LAK on r²SCAN geometries run on amorphous Ga-Zn mixed oxide with a molar Ga-to-Zn ratio of 1:1, Zn atom (bonded to 4 O; 2.22 Å from the defect) at interstitial H (charge +1; as a hydroxyl; nearest metals Zn at 2.2 Å, Ga at 2.3 Å, Zn at 2.4 Å, Zn at 2.6 Å and Ga at 2.6 Å) (remark: such values missed their lab check; a learned potential made the glass; the sign means little, as η is near 1) finished: quadrupole coupling C_Q of ⁶⁷Zn = 18.3 MHz